Calculated properties

When KPo [P6$_3$/mmc, no. 194] is calculated with r²SCAN+rVV10, the K$_0$ is 17 GPa.
When Li2GeO3 [Cmc21] is calculated with r²SCAN+rVV10, the K$_0$ is 79 GPa.
We ran r2SCAN meta-GGA on KMgVO$_4$ [R$\bar{3}$, no. 148] and found that its K$_0$ is 62 GPa.
We ran r²SCAN+rVV10 on NaCuO$_2$ [C2/m, no. 12] and found that its K$_0$ is 78 GPa.
We ran r²SCAN+rVV10 on CsCd$_4$Sb$_3$ [R$\bar{3}$m, no. 166] and found that its K$_0$ is 33 GPa.
When Na2ZnH4 [P-421c] is calculated with r2SCAN meta-GGA, the K$_0$ is 19 GPa.
We ran GGA-PBE on LaRuSn2 [Cmcm] and found that its K$_0$ is 85 GPa.
We ran GGA-PBE on HfAl3C3 [P63/mmc] and found that its K$_0$ is 185 GPa.
When PbZnF$_6$ [R$\bar{3}$, no. 148] is calculated with r²SCAN+rVV10, the K$_0$ is 37 GPa.
When Th$_2$Au [I4/mcm, no. 140] is calculated with r2SCAN meta-GGA, the K$_0$ is 84 GPa.
We ran r2SCAN meta-GGA on Heusler Fe$_2$TiSi and found that its K$_0$ is 251 GPa.
When LiCuAl$_2$ [Fm$\bar{3}$m, no. 225] is calculated with GGA-PBE, the K$_0$ is 79 GPa.
When triclinic Li₂UF₈ [P1̄] (NSP calculation) is calculated with r²SCAN+rVV10, the K$_0$ is 35 GPa.
We ran r2SCAN meta-GGA on Li$_2$ZrSiO$_5$ [P4/nmm, no. 129] and found that its K$_0$ is 127 GPa.
We ran r2SCAN meta-GGA on CeNi2B2C [I4/mmm] and found that its K$_0$ is 180 GPa.
When WCuB [Cmcm, no. 63] is calculated with GGA-PBE, the K$_0$ is 235 GPa.